Sb at the Cu(111)/Ru(0001) coincidence interface, substituted for Cu at a distance of 3.2 Å from the interface, solute areal density 1/(0.72 nm²), lattice-matched with 13:12 surface cells at a relative rotation of 16.1°, Ru lattice strained -2.7% and -2.7% / DFT-r2SCAN (remark: not checked against measurements; an idealized interface, with no sites tried inside the Ru) / solute binding energy relative to a substitutional site in bulk Cu, negative if bound -0.04 eV
In at the coincidence interface of Cu(111) with Al-terminated wurtzite AlN(0001), one solute atom per 0.72 nm², matched at 13:9 surface cells, rotated by 13.9°, AlN strained by -2.2% and -2.2% / RPBE (remark: not checked against measurements; an idealized interface, with no sites tried inside the AlN) / ΔE$_{seg}$ for the most stable segregation site, bulk Cu substitutional reference (negative = attractive) -0.23 eV
Ni at the Cu(001)/TiN(001) coincidence interface, solute in place of Cu, 3.0 Å away from the interface plane, areal density one solute per 0.83 nm², 13:9 cell matching, rotation angle 33.7°, TiN in-plane strains of 1.5% and 1.5% / DFT-r2SCAN (remark: not checked against measurements; an idealized interface, with no sites tried inside the TiN) / solute binding energy relative to a substitutional site in bulk Cu, negative if bound 0.07 eV
Zr at the Σ27 (115)[1-10] symmetric tilt grain boundary in fcc Cu, one solute atom per 1.00 nm² / DFT-PBEsol (remark: the same calculation in r2SCAN missed its lab check) / ΔE$_{seg}$ for the most stable segregation site, bulk Cu substitutional reference (negative = attractive) -0.91 eV
Ge at the coincidence interface of Cu(111) with Ta-terminated WC-type TaN(0001), substituting on the most open Cu site, one solute atom per 0.66 nm², matched at 4:3 surface cells, rotated by 30°, TaN strained by -0.6% and -0.6% / DFT-r2SCAN (remark: not checked against measurements; an idealized interface, with no sites tried inside the TaN) / solute binding energy relative to a substitutional site in bulk Cu, negative if bound -0.28 eV
P at the coincidence boundary between Cu (111) and 3C-SiC (-1-1-1) terminated by C, 1 solute per 0.72 nm², 13:9 surface unit cell match, twist angle 13.9°, SiC strain -1.4% and -1.4% / RPBE (remark: not checked against measurements; an idealized interface, with no sites tried inside the SiC) / ΔE$_{seg}$ for the most stable segregation site, bulk Cu substitutional reference (negative = attractive) -0.76 eV
interfacial Y in the Cu(111)/bcc-Ta(110) coincidence-lattice supercell, A = 0.78 nm² per solute, coincidence lattice of 14:10 surface meshes, azimuthal rotation 10.2°, Ta strained by 3.1% and -2.7% / DFT-r2SCAN (remark: not checked against measurements; an idealized interface, with no sites tried inside the Ta) / ΔE$_{seg}$ for the most stable segregation site, bulk Cu substitutional reference (negative = attractive) -0.52 eV